First-principles data

crystal  system  theory  remark  result
clean Mo(110)  reaction [C4H9S]* + MoCp2H2 → H* + [C4H9S]MoH(C5H5)2* (MoCp2H2 = bis(cyclopentadienyl)dihydridomolybdenum) at a full inhibitor layer of butanethiol (bound by BuSH → C4H9S* + ½ H2; 5.9 per nm²), less one molecule per cell,, A = 1.54 nm² per cell  r²SCAN+rVV10  not checked against measurements  ΔE_rxn (separated reactants → adsorbed products) -0.34 eV; energy of the separated products relative to the separated reactants 1.78 eV
surface reaction TiCl4(ads) + SiH3(ads) → TiCl3(ads) + SiH3Cl(ads) on Si-terminated C54 TiSi2(111)  -  optB88-vdW//rev-vdW-DF2  this method puts whole depositions too far uphill; a pose with a barely broken bond is lower  surface reaction energy ΔE, each adsorbate in its own cell 0.16 eV
fluorinated silicate glass (SiOF) containing 7 at.% F (Si36F8O68 cell)  reaction Si-O + H2 → Si-H + H-O of one molecule with one Si-O bond, scission of a representative 1.62 Å bond, with 4 O around the attacked silicon and 2 Si subtending 128° at the leaving oxygen  PBE0-D3(BJ) on r²SCAN+rVV10 geometries  the same calculation in r2SCAN+rVV10 missed its lab check on reaction energies; the glass is a bond-switching model  ΔE_rxn (vs. free molecule + empty glass, negative = favourable) 1.15 eV
the reaction CO* → C* + O* on Ir(211)  -  rev-vdW-DF2  not checked against measurements  surface reaction energy ΔE, each adsorbate in its own cell 0.77 eV